Calculated properties

We ran r²SCAN+rVV10 on C5H11NO2S [C2/c] and found that its hole mass (along b) is 1.9 m_e and its hole mass (along c) is 17 m_e.
We ran hybrid DFT (HSE06) on BaLuCuSe3 [Cmcm] and found that its calculated least direct gap is 2.07 eV and its calculated band gap with spin-orbit coupling is 1.68 eV.
We ran DFT (r2SCAN) on La21V8C12Bi7 [Fm-3m] and found that its magnetic moment is 0.00 μB per atom.
We ran DFT (r2SCAN) on Mg2ZrIr3 [Cmmm] and found that its formation energy is -0.69 eV per atom.
We ran r²SCAN shifted to the HSE06 gap on CaO [Cmcm] and found that its refractive index at 589 nm (along a) is 1.83, its refractive index at 589 nm (along b) is 1.84 and its refractive index at 589 nm (along c) is 1.82. In experiments on CaO (cubic, Fm-3m), the refractive index is 1.838 (at 589 nm, 298 K) and the refractive index is 1.837 (293 K).
When CaPdBi2 [P4/nmm] is calculated with r²SCAN+rVV10, the interband ε2 (0.5 eV) is 97, the interband ε2 (0.75 eV) is 71, the interband ε2 (1 eV) is 34, the interband ε2 (1.25 eV) is 23, the interband ε2 (1.5 eV) is 18 and the interband ε2 (2 eV) is 7.8.
We ran r²SCAN+U+rVV10 on CoO2 [C2/m] and found that its largest spin moment within a sphere is 1.04 μB and its best other order less best altermagnet is -18 meV per magnetic atom.
We ran r²SCAN+rVV10 on B3N3Cl6 [R3] and found that its mean Bader charge (B) is 2.23 e, its mean Bader charge (N) is -1.62 e and its mean Bader charge (Cl) is -0.31 e.
When BaMgZn2Al2 [P-3m1] is calculated with DFT (r2SCAN), the highest NQR line (Al) is 2.14 MHz.
When K2CuInCl6 [Fm-3m] is calculated with r²SCAN+rVV10, the nearest neighbours (Cu–Cl) is 2.46 Å, the nearest neighbours (In–Cl) is 2.52 Å and the nearest neighbours (K–Cl) is 3.52 Å.
When Ti8Mo2Os [C2/m] is calculated with DFT (r2SCAN), the permittivity at 633 nm (ε1) is 2.3 and the permittivity at 633 nm (ε2) is 22.
When AuSn2GeTe4 [P2/m] is calculated with r²SCAN+rVV10, the band centre from the Fermi level (filled shells, Ge 4s) is -7.64 eV, the electrons per atom (filled shells, Ge 4p) is 2.2, the electrons per atom (filled shells, Te 5s) is 1.8, the band centre from the Fermi level (filled shells, Te 5s) is -11.60 eV, the electrons per atom (filled shells, Te 5p) is 4.2 and the band centre from the Fermi level (filled shells, Te 5p) is -3.28 eV.
When ZrBeCd [Cmcm] is calculated with DFT (r2SCAN), the nearest neighbours (Be–Be) is 2.11 Å, the nearest neighbours (Be–Cd) is 2.58 Å and the nearest neighbours (Zr–Be) is 2.68 Å.
When NiRhIr [C2/m] is calculated with DFT (r2SCAN), the formation energy is 0.03 eV per atom.
When YPu2Br6 [C2/m] is calculated with r²SCAN+rVV10, the volume is 31.0 Å³ per atom.
We ran r²SCAN+U on Ca2TiMoO6 [P21/c] and found that its electron density of states mass is 2.4 m_e, its effective density of conduction states at 300 K is 9.3e+19 per cm³, its distance to the next conduction band of its spin is 0.20 eV, its hole mass is 5.7 m_e, its hole density of states mass is 7.0 m_e and its effective density of valence states at 300 K is 4.7e+20 per cm³.
When Ca3Ni4Si2 [C2/m] is calculated with DFT (r2SCAN), the absorption of a small sphere in water (400 to 700 nm) is 23 μm²/μm³ and the absorption of a small sphere in water (700 to 1350 nm) is 5.2 μm²/μm³.
We ran r²SCAN shifted to the HSE06 gap on RbH2AsO3Se [Cm] and found that its refractive index at long wavelengths is 1.76, its electronic permittivity is 3.11, its refractive index at 589 nm is 1.80, its birefringence at long wavelengths is 0.208, its birefringence at 589 nm is 0.229 and its Abbe number is 31.
When Sr2MgTaO6 [Fm-3m] is calculated with DFT (r2SCAN), the electrons per atom (filled shells, Ta 5d) is 2.4, the band centre from the Fermi level (filled shells, Ta 5d) is -3.42 eV, the electrons per atom (filled shells, O 2p) is 5.1 and the band centre from the Fermi level (filled shells, O 2p) is -1.89 eV.
We ran DFT (r2SCAN) on CaNiCu11 [C2/m] and found that its interband ε2 (3 eV) is 9.4 and its interband ε2 (5 eV) is 4.5.
When Li3Mg2USe6 [C2/m] is calculated with r²SCAN shifted to the HSE06 gap, the refractive index at 589 nm (nearly perpendicular to the ab plane) is 2.82, the refractive index at 589 nm (at 31° from a) is 2.95 and the refractive index at 589 nm (at 31° from b) is 2.97.
We ran hybrid DFT (HSE06) on Y6RuO12 [R-3] and found that its electron effective mass is 3.90 electron masses.
We ran hybrid DFT (HSE06) on Hf3TiN4 [Pm-3m] and found that its sizes of the largest moments within atomic spheres (Ti) is 0.68 μB.
We ran r²SCAN+rVV10 on C2H4AgN5O5 [Cc] and found that its mean Bader basin volume (Ag) is 19.5 Å³, its mean Bader basin volume (C) is 4.0 Å³, its mean Bader basin volume (O) is 14.6 Å³, its mean Bader basin volume (N) is 10.4 Å³ and its mean Bader basin volume (H) is 2.7 Å³.
When HfCoIr [Imma] is calculated with DFT (r2SCAN), the plasma frequency is 3.15 eV, the rms Fermi velocity is 3.60 ×10⁵ m/s, the resistivity times mean free path is 19.4 ×10⁻¹⁶ Ω m², the lowest plasma frequency is 2.68 eV, the highest plasma frequency is 3.45 eV and the resistivity times mean free path along best axis is 16.9 ×10⁻¹⁶ Ω m².
When Na3VF6 [P21/c] is calculated with r²SCAN+U, the elastic constant (C11) is 84.6 GPa, the elastic constant (C12) is 40.2 GPa, the elastic constant (C13) is 29.4 GPa, the elastic constant (C22) is 105 GPa, the elastic constant (C23) is 32.1 GPa and the elastic constant (C33) is 86.9 GPa.
When Ba6Co25S27 [P-1] is calculated with DFT (r2SCAN), the magnetic moment is 0.02 μB per atom.
When Sr3TeS2 [Immm] is calculated with r²SCAN+rVV10, the mean Bader charge (Sr) is 1.51 e, the mean Bader charge (Te) is -1.45 e and the mean Bader charge (S) is -1.54 e.
We ran r²SCAN+rVV10 on Tl5GaCl8 [F-43m] and found that its volume is 34.6 Å³ per atom.
When SrMgPt2Ga4 [Amm2] is calculated with DFT (r2SCAN) (remark: metallic, and in good metals electrons carry most of the heat), the electronic thermal conductivity by Wiedemann Franz at 300 K is 27 W/(m K), the bulk over shear modulus is 2.23, the longitudinal sound speed is 3.81 km/s, the transverse sound speed is 2.02 km/s, the mean sound speed is 2.25 km/s, the Debye temperature is 252 K and the minimum lattice thermal conductivity is 0.62 W/(m K).
When Cs4Ca3PuCl12 [Im-3m] is calculated with r²SCAN+U, the volume is 32.8 Å³ per atom.
We ran r²SCAN+rVV10 on C11H12F2O4 [C2] and found that its nearest neighbours (H–O) is 0.98 Å, its nearest neighbours (C–H) is 1.08 Å, its nearest neighbours (C–F) is 1.35 Å, its nearest neighbours (C–C) is 1.38 Å and its nearest neighbours (C–O) is 1.41 Å.